Calculations on AlB2-type HfB2 (P6/mmm) (+1.5% shear strain between [1-100] and [11-20]) with PBE+SOC yield a DOS near E_F (about ±0.2 eV) of 0.099 states/eV per atom.